{"compound": "Pt(111) [Fm3̄m]/ZrGeO₄(001) [I4₁/a]", "method": "r²SCAN+rVV10", "remark": "this method failed a lab check: work of separation", "work of separation [J/m2]": 1.17}
{"compound": "ZnGa₂O₄(100) [Fd3̄m] grown on Sr₃P₄(110) [Fdd2]", "method": "r²SCAN+rVV10 with HSE06 band edges", "barrier height for holes going from ZnGa₂O₄ to Sr₃P₄ [eV]": -3.61, "barrier height for electrons going from Sr₃P₄ to ZnGa₂O₄ [eV]": -0.696}
{"compound": "I4/mmm In(101) on Pnma HfSi(001), fit 2", "method": "r²SCAN+rVV10", "work of separation [J/m2]": 1.73, "smallest cross-interface atomic separation [Å]": 2.70, "contact potential difference [eV]": 0.160}
{"compound": "ScAlN₂(100) [Pmc2₁] [wurtzite (11-20)]/WSe₂(0001) [P6₃/mmc]", "method": "r²SCAN+rVV10", "work of separation [J/m2]": 0.506, "smallest cross-interface atomic separation [Å]": 3.08, "interfacial dipole energy [eV]": -0.558}
{"compound": "IrMg on top of ZrO₂", "method": "r2SCAN", "remark": "a learned potential made the glass", "work function Φ of the detached electrode [eV]": 3.41, "unrelaxed work of separation [J/m2]": 2.79}
{"compound": "BaMg₂Sb₂(0001) [P3̄m1]/MoTe₂(0001) [P6₃/mmc]", "method": "r²SCAN+rVV10", "work of separation [J/m2]": 0.380, "smallest cross-interface atomic separation [Å]": 3.16, "interfacial dipole energy [eV]": -0.103}
{"compound": "Cr₃C₂(001) [Pnma]/ZnS(110) [F4̄3m]", "method": "r²SCAN+rVV10", "remark": "this method failed a lab check: work of separation", "work of separation [J/m2]": 2.19}
{"compound": "single-layer WSi₂N₄ on an Ag(111) electrode", "method": "r²SCAN+rVV10", "unrelaxed work of separation W_sep [J/m2]": 0.456, "vertical distance between the monolayer and the surface [Å]": 3.07, "work function Φ of the contact [eV]": 4.55, "VL shift on addition of the two-dimensional layer [eV]": -1.10}
{"compound": "KI(100) [Fm3̄m]/ZnWO₄(110) [P2/c], coincidence cell 2", "method": "r²SCAN+rVV10", "work of separation [J/m2]": 0.533, "smallest cross-interface atomic separation [Å]": 2.61, "interfacial dipole energy [eV]": -2.12}
{"compound": "bilayer with WSSe on top of phosphorene", "method": "HSE06 with r²SCAN's spin-orbit shift", "theoretical energy gap of phosphorene [eV]": 1.55, "theoretical energy gap of WSSe [eV]": 1.90}
{"compound": "ZnO(101̄0) [P6₃mc] covered by Ca(111) [Fm3̄m], coincidence cell 4", "method": "r²SCAN+rVV10 with HSE06 band edges", "remark": "this method failed a lab check: a barrier's change between two metals on one substrate", "Schottky barrier to the conduction band [eV]": -0.265, "Schottky barrier to the valence band [eV]": 2.79}
{"compound": "CaZrO₃(010) [Pnma]/LiF(100) [Fm3̄m]", "method": "r²SCAN+rVV10", "work of separation [J/m2]": 1.05, "smallest cross-interface atomic separation [Å]": 1.98, "interfacial dipole energy [eV]": 0.792}
{"compound": "MoS₂(0001) [P6₃/mmc] grown on ZnTe(111)B [F4̄3m]", "method": "r²SCAN+rVV10 with HSE06 band edges", "barrier height for holes going from MoS₂ to ZnTe [eV]": -1.02, "barrier height for electrons going from ZnTe to MoS₂ [eV]": -1.61}
{"compound": "ZnSnAs₂(110) [I4̄2d] grown on InP(110) [F4̄3m]", "method": "r²SCAN+rVV10 with HSE06 band edges", "barrier height for holes going from ZnSnAs₂ to InP [eV]": 0.523, "barrier height for electrons going from InP to ZnSnAs₂ [eV]": -0.216}
{"compound": "hexagonal Y₄GaN₃ (yttrium gallium nitride)", "space_group": "No. 194", "method": "r2SCAN", "formation energy from the elements [eV/atom]": -1.58}
{"compound": "MoS₂(0001) [P6₃/mmc] grown on GeO₂(110) [P4₂/mnm]", "method": "r²SCAN+rVV10 with HSE06 band edges", "barrier height for holes going from MoS₂ to GeO₂ [eV]": 3.45, "barrier height for electrons going from GeO₂ to MoS₂ [eV]": 1.14}
{"compound": "Ta₂C(101̄0) [P3̄m1]/AlGaN₂(010) [Pmc2₁] [wurtzite (10-10)]", "method": "r²SCAN+rVV10", "smallest cross-interface atomic separation [Å]": 1.96, "interfacial dipole energy [eV]": 0.204}
{"compound": "P63/mmc Ru(10-11) on R-3c Ga2O3(01-12)", "method": "r²SCAN+rVV10", "smallest cross-interface atomic separation [Å]": 2.05, "interfacial dipole energy [eV]": -0.0404}
{"compound": "α-Ta2C", "space_group": "P-3m1", "method": "r²SCAN+rVV10", "work of adhesion Wad on MgO(001) (r2SCAN+rVV10) [J/m2]": 1.25, "γ_int with MgO(001) (r2SCAN+rVV10) [J/m2]": 3.03, "r2SCAN+rVV10 wetting ratio with MgO(001)": 0.21}
{"compound": "bilayer with PtSeTe on top of BiOBr", "method": "HSE06 with r²SCAN's spin-orbit shift", "remark": "unreliable, as it has next to no gap", "theoretical energy gap of BiOBr [eV]": 3.08, "theoretical energy gap of PtSeTe [eV]": 1.13}
{"compound": "I4/mcm BaTe2(101) on P-421m BaSe3(001)", "method": "r²SCAN+rVV10", "work of separation [J/m2]": 0.583, "smallest cross-interface atomic separation [Å]": 2.57, "interfacial dipole energy [eV]": -1.00}
{"compound": "I41/a BaWO4(101) on P63/mmc MoSe2(0001), fit 2", "method": "r²SCAN+rVV10", "work of separation [J/m2]": 0.289, "smallest cross-interface atomic separation [Å]": 3.11, "interfacial dipole energy [eV]": -0.379}
{"compound": "Au(110) [Fm3̄m]/BAs(110) [F4̄3m]", "method": "r²SCAN+rVV10", "remark": "this method failed a lab check: work of separation", "work of separation [J/m2]": 1.60}
{"compound": "Nb₂GaC(0001) [P6₃/mmc]/Bi₂Te₂Se(0001) [R3̄m]", "method": "r²SCAN+rVV10", "smallest cross-interface atomic separation [Å]": 2.77, "interfacial dipole energy [eV]": 0.399}
{"compound": "Im-3m K(100) on Pnna GeAsSe(001)", "method": "r²SCAN+rVV10", "remark": "this method failed a lab check: work of separation", "work of separation [J/m2]": 0.585}
{"compound": "P63mc CdSe(11-20) on P-31m CaSb2O6(10-12)", "method": "r²SCAN+rVV10 with HSE06 band edges", "barrier height for holes going from CdSe to CaSb₂O₆ [eV]": 2.83, "barrier height for electrons going from CaSb₂O₆ to CdSe [eV]": -0.518}
{"compound": "Al(111) [Fm3̄m]/Y₄C₅(010) [Pbam]", "method": "r²SCAN+rVV10", "work of separation [J/m2]": 2.07, "smallest cross-interface atomic separation [Å]": 2.00, "contact potential difference [eV]": 0.958}
{"compound": "TlAgTe(001) [Pnma]/Se(101̄0) [P3₁21]", "method": "r²SCAN+rVV10", "work of separation [J/m2]": 0.408, "smallest cross-interface atomic separation [Å]": 2.75, "interfacial dipole energy [eV]": -0.143}
{"compound": "Pb(001) on HfO2(100) (polar orthorhombic hafnia structure)", "method": "r²SCAN+rVV10 with HSE06 band edges", "Schottky barrier to the conduction band [eV]": 1.48}
{"compound": "Al(111)/β-YF3-structured YF₃(010)", "method": "r²SCAN+rVV10", "remark": "this method failed a lab check: a work of adhesion's change between two substrates", "work of separation [J/m2]": 0.270, "work of adhesion (lesser of the work of separation and twice the metal surface energy) [J/m2]": 0.269, "contact angle θ [°]": 138}
{"compound": "Ca₄P₂O(001) [I4/mmm] covered by NiGe(101) [Pnma], coincidence cell 2", "method": "r²SCAN+rVV10 with HSE06 band edges", "remark": "this method failed a lab check: a barrier's change between two metals on one substrate", "Schottky barrier to the conduction band [eV]": 0.607, "Schottky barrier to the valence band [eV]": 1.43}
{"compound": "SmRh(111) [Pm3̄m]/ThSe₂(001) [Pnma]", "method": "r²SCAN+rVV10", "remark": "this method failed a lab check: work of separation", "work of separation [J/m2]": 1.85}